DFT results

According to PBEsol+DMFT, Fe7PtNi6 in P4/mmm has a largest lasting moment of a d shell in the paramagnet of 2.243 μB and a largest instantaneous moment of a d shell of 2.602 μB. At the PBEsol+DMFT level, CoCu6 in R-3m shows a largest lasting moment of a d shell in the paramagnet of 0.896 μB and a largest instantaneous moment of a d shell of 1.611 μB. According to PBEsol+DMFT, H_{i} (q = 0) in LaCrP2O8 in P-3 (cell size N_atoms = 36) has a largest lasting moment of a d shell in the paramagnet of 3.904 μB and a largest instantaneous moment of a d shell of 3.954 μB. According to PBEsol+DMFT, the (010) surface of Mn2Co3Al in Cmmm (5.9 Å film) has a largest lasting moment of a d shell in the paramagnet of 3.515 μB and a largest instantaneous moment of a d shell of 3.677 μB. According to PBEsol+DMFT, the (001) surface plane of CrBr2 in P42/mnm (thickness t = 9.4 Å) has a largest lasting moment of a d shell in the paramagnet of 4.041 μB and a largest instantaneous moment of a d shell of 4.101 μB. According to PBEsol+DMFT, Mn2CoSb in F-43m has a largest lasting moment of a d shell in the paramagnet of 3.287 μB and a largest instantaneous moment of a d shell of 3.483 μB. According to PBEsol+DMFT, CoMnS3 in P21/m has a largest lasting moment of a d shell in the paramagnet of 2.390 μB and a largest instantaneous moment of a d shell of 2.830 μB. At the PBEsol+DMFT level, Cr_{S} in GaS in R-3m (7.14% Cr doping) shows a largest lasting moment of a d shell in the paramagnet of 4.434 μB and a largest instantaneous moment of a d shell of 4.504 μB. According to PBEsol+DMFT, Fe3Ni2 in Pmna has a largest lasting moment of a d shell in the paramagnet of 2.136 μB and a largest instantaneous moment of a d shell of 2.539 μB. At the PBEsol+DMFT level, Mo3VS6Se2 in Cm shows a largest lasting moment of a d shell in the paramagnet of 0.258 μB and a largest instantaneous moment of a d shell of 1.793 μB. According to PBEsol+DMFT, Pt_{Ru} (site 4 of 4) in Ru7Ni3 in P-6m2 (14.3% Pt doping) has a largest lasting moment of a d shell in the paramagnet of 0.354 μB and a largest instantaneous moment of a d shell of 1.588 μB. According to PBEsol+DMFT, CaMnNiP2 in I-4m2 has a largest lasting moment of a d shell in the paramagnet of 0.796 μB and a largest instantaneous moment of a d shell of 2.046 μB. According to PBEsol+DMFT, MnAu5In in P4/mmm has a largest lasting moment of a d shell in the paramagnet of 3.932 μB and a largest instantaneous moment of a d shell of 4.003 μB. According to PBEsol+DMFT, fcc Co has a largest lasting moment of a d shell in the paramagnet of 0.735 μB and a largest instantaneous moment of a d shell of 1.613 μB. At the PBEsol+DMFT level, vanadium replacing Cd in MgCdHgTe3 in P-4m2 (site fraction 1/4) shows a largest lasting moment of a d shell in the paramagnet of 2.983 μB and a largest instantaneous moment of a d shell of 3.114 μB. At the PBEsol+DMFT level, the (110) surface plane of IrNiSi in F-43m (thickness t = 3.8 Å) shows a largest lasting moment of a d shell in the paramagnet of 0.298 μB, a largest instantaneous moment of a d shell of 1.011 μB and a mass enhancement of the quasiparticles of 1.515. According to PBEsol+DMFT, Si_{Al} (2-fold site) in RuAl5 in I4/mcm (10% Si doping) has a largest lasting moment of a d shell in the paramagnet of 0.000 μB and a largest instantaneous moment of a d shell of 1.359 μB. At the PBEsol+DMFT level, Cr_{Ta} (6-fold site) in ε-TaN in P-62m (11.1% Cr doping) (remark: doubtful: the cells may differ in a second way, such as a distortion that only some of them made, so their differences needn't come from the stated change) shows a largest lasting moment of a d shell in the paramagnet of 1.940 μB and a largest instantaneous moment of a d shell of 2.618 μB. At the PBEsol+DMFT level, PtCo5Al6 in Cmmm shows a largest lasting moment of a d shell in the paramagnet of 0.314 μB, a largest instantaneous moment of a d shell of 1.348 μB and a mass enhancement of the quasiparticles of 1.577. According to PBEsol+DMFT, Ta_{Zr} in Zr2Pd9Ga in P4/mmm (site fraction 1/4) has a largest lasting moment of a d shell in the paramagnet of 0.017 μB and a largest instantaneous moment of a d shell of 0.745 μB. At the PBEsol+DMFT level, the (110) surface plane of FeNiZn2 in P4/mmm (thickness t = 5.5 Å) shows a largest lasting moment of a d shell in the paramagnet of 2.264 μB and a largest instantaneous moment of a d shell of 2.507 μB. At the PBEsol+DMFT level, Mo_{Sb} in tetradymite-type Sb2SeTe2 (site fraction 1/14) shows a largest lasting moment of a d shell in the paramagnet of 2.685 μB and a largest instantaneous moment of a d shell of 2.974 μB. According to PBEsol+DMFT, the (0001) surface plane of RhPt2Ga2 in P-3m1 (thickness t = 10.4 Å) has a largest lasting moment of a d shell in the paramagnet of 0.050 μB, a largest instantaneous moment of a d shell of 1.162 μB and a mass enhancement of the quasiparticles of 1.055. According to PBEsol+DMFT, CoPt9Cu2 in P4/mmm has a largest lasting moment of a d shell in the paramagnet of 1.808 μB and a largest instantaneous moment of a d shell of 2.026 μB. According to PBEsol+DMFT, the (100) surface of CsCuF3 in P4/mbm (6.4 Å film) has a largest lasting moment of a d shell in the paramagnet of 0.956 μB and a largest instantaneous moment of a d shell of 0.983 μB. At the PBEsol+DMFT level, Ir_{Co} (site 2 of 2) in Co4NiSi10 in I4/mmm (12.5% Ir doping) shows a largest lasting moment of a d shell in the paramagnet of 0.050 μB and a largest instantaneous moment of a d shell of 1.277 μB. According to PBEsol+DMFT, Ta2W4Mo in R-3m has a largest lasting moment of a d shell in the paramagnet of 0.000 μB and a largest instantaneous moment of a d shell of 1.706 μB. According to PBEsol+DMFT, Sn_{Si} in D03 Mn3Si (site fraction 1/8) (remark: doubtful: the result may owe much to the strain of another method's geometry) has a largest lasting moment of a d shell in the paramagnet of 2.503 μB and a largest instantaneous moment of a d shell of 2.902 μB. At the PBEsol+DMFT level, V2Se in P4/nmm shows a largest lasting moment of a d shell in the paramagnet of 0.260 μB, a largest instantaneous moment of a d shell of 1.903 μB and a mass enhancement of the quasiparticles of 1.303. According to PBEsol+DMFT, Fe2InGa3Se8 in C2 has a largest lasting moment of a d shell in the paramagnet of 3.291 μB and a largest instantaneous moment of a d shell of 3.368 μB. At the PBEsol+DMFT level, YCo2Zn in R3m shows a largest lasting moment of a d shell in the paramagnet of 0.520 μB, a largest instantaneous moment of a d shell of 1.474 μB and a mass enhancement of the quasiparticles of 1.791. According to PBEsol+DMFT, Co2C in Pnnm has a largest lasting moment of a d shell in the paramagnet of 0.197 μB, a largest instantaneous moment of a d shell of 1.446 μB and a mass enhancement of the quasiparticles of 1.496.